Calculations on Ru4Ni5Pt in Amm2, orthorhombic (at the lattice parameters of Co4Ni5Pt) with DFT (r2SCAN) yield an electronic DOS in a window of about ±0.2 eV centered on the Fermi energy of 1.150 states/eV per atom.
Calculations on Ni2Ag2In5Bi in P3m1, trigonal with AM05 yield an electronic DOS in a window of about ±0.2 eV centered on the Fermi energy of 0.475 states/eV per atom.
With SG4, we obtain for CuO in P4_2/mmc, tetragonal (+4.5% shear, axes [001] and [100]) an electronic DOS in a window of about ±0.2 eV centered on the Fermi energy of 0.550 states/eV per atom, an average electron speed at the Fermi level of 3.024 10⁵ m/s, an energy relative to the unstrained structure of 0.477 meV/atom and a shear stress of 0.334 GPa.
Calculations on InYSe2 in C2/c (on the lattice of InBiSe2) with hybrid DFT (HSE06) yield an electronic DOS in a window of about ±0.2 eV centered on the Fermi energy of 0.109 states/eV per atom.
With hybrid DFT (HSE06), we obtain for Lu3O in P6_3/mcm, hexagonal an electronic DOS in a window of about ±0.2 eV centered on the Fermi energy of 0.636 states/eV per atom.
Calculations on CaMg6Lu in P-6m2 with DFT (PBEsol) yield an electronic DOS in a window of about ±0.2 eV centered on the Fermi energy of 0.766 states/eV per atom, an isotropic shear modulus μ (Hill approximation) of 15.72 GPa, a Hill Young's modulus EH of 41.26 GPa, a stiffness matrix element C11 of 54.98 GPa, a stiffness matrix element C12 of 38.50 GPa and a stiffness matrix element C13 of 15.54 GPa.
With rev-vdW-DF2, we obtain for MgCuO2 in I4mm, tetragonal (at the lattice parameters of MgSnO2) an electronic DOS in a window of about ±0.2 eV centered on the Fermi energy of 0.195 states/eV per atom, an average electron speed at the Fermi level of 6.074 10⁵ m/s, a stiffness matrix element C11 of 190.9 GPa, a stiffness matrix element C12 of 121.3 GPa, a stiffness matrix element C13 of -3.01 GPa and a stiffness matrix element C33 of -3.84 GPa.
Calculations on Mn2Fe2Ni3 in R3m, rhombohedral (external pressure of 15 GPa) with BEEF-vdW yield an electronic DOS in a window of about ±0.2 eV centered on the Fermi energy of 1.415 states/eV per atom, a near-EF spin polarization of -5.28 % and a maximum site-projected spin moment of 1.739 μ_B.